Calculated properties

Formula, Symmetry, System, Theory, Remark, Result
Co3Ni3Sn4S4, #8, biaxially strained by -1.6% in the (001) plane, DFT-PBEsol, -, calculated VBM–CBM gap 0.00 eV
NbMoS4, #164, biaxially strained by -1.6% in the (0001) plane, GFN1-xTB (tight binding), doubtful: it relaxed to a cell whose proportions differ from the given one's by over 8%, electronic density of states near the Fermi level (within about 0.4 eV) 0.457 states/eV per atom; energy relative to the unstrained structure 4.327 meV per atom; ⟨σ∥⟩ (tension positive) -2.800 GPa
ordered ZnSn0.25Ge0.25Si0.5N2, #1, -, DFT-PBE, -, calculated VBM–CBM gap 1.90 eV
Rb2Au2Hf2PN3, Fmm2, -, PET-OMAD-S (machine-learned potential), -, lowest q = 0 optical phonon frequency ν_opt (minus sign if imaginary) -73.99 cm⁻¹